Simulation summary

r2SCAN run on Ca2P2Se6 in P2_1/c, No. 14 finished: energy separation to the next conduction band at the CBM = 0.32 eV, smallest energy separation to the next band among states near the valence band maximum = 0.00 eV, lowest hole effective mass in any crystal direction = 1.08 m_0, largest principal effective mass of holes = 3.30 m_0, abs(Ev↑ − Ev↓) = 0.00 eV, energy separation between the highest and second-highest valence bands at the VBM k-point = 0.24 eV
r2SCAN run on SrAs2O6 in P-31m, No. 162 finished: energy separation to the next conduction band at the CBM = 1.78 eV, smallest energy separation to the next band among states near the valence band maximum = 0.01 eV, lowest hole effective mass in any crystal direction = 6.22 m_0, largest principal effective mass of holes = 6.72 m_0, abs(Ev↑ − Ev↓) = 0.00 eV, energy separation between the highest and second-highest valence bands at the VBM k-point = 0.19 eV